According to r2SCAN+rVV10, a Hf_Ti center in TiRu3RhAl3 [#99] (1 out of 4) (remark: doubtful: it includes the strain energy of another functional's geometry) has a substitution energy of 0.33 eV.

At the MACE-MPA-0 (machine-learned potential) level, CuAuAg3 [#15] shows an elastic Debye temperature of 193.7 K.

At the r2SCAN+D3(BJ)-ATM level, ScBi2S4Cl (010) [#12] (5.9 Å thick) shows a theoretical smallest direct gap of 1.137 eV.

According to TM, a Nb_Zr center in AlB2-type ZrB2 (1 out of 8) (remark: doubtful: it includes the strain energy of another functional's geometry) has a substitution energy of 0.81 eV.

According to PET-OMat-S+D3(BJ) (machine-learned potential), AuGaTe3 [#2] has a volume of 28.3 Å³ per atom.

According to r2SCAN meta-GGA, a Li_In center in corundum-type In2O3 [#167] (doped with 6.25% lithium) has a lattice constant a of 5.492 Å, a lattice constant c of 14.57 Å, a mean distance from the doped site to its 6 nearest neighbours of 2.246 Å and a change in volume per atom of -0.530 %.

At the HISS level, a neutral Vac_Ni center in Ta5Ni4P4 [#2] (26-atom supercell) shows a density of states within about 0.4 eV of the Fermi level of 0.237 states/eV per atom.

At the DFT (PBEsol) level, the (110) surface of Ba2Pt3 [Cmce] (9.7 Å film) shows a density of states within about 0.2 eV of the Fermi level of 0.400 states/eV per atom.

At the r2SCAN+D3(BJ) level, Ti5In6 (001) [#71] (13.2 Å thick) shows a density of states within about 0.2 eV of the Fermi level of 0.967 states/eV per atom.

At the HSE06 hybrid DFT level, a Pd_Pt center in half-Heusler YbPtBi (1 out of 16) shows a density of states within about 0.4 eV of the Fermi level of 1.186 states/eV per atom.

At the r2SCAN meta-GGA level, a neutral O_i center in WIr3 [#221] (32-atom supercell) shows a density of states within about 0.4 eV of the Fermi level of 0.662 states/eV per atom.

According to HSE06 hybrid DFT, a neutral Vac_Pt center in PtPd9Zn2 [#123] (supercell size: 48 atoms, reference: pure elements) (remark: doubtful: it includes the strain energy of another functional's geometry) has a formation energy of 1.25 eV.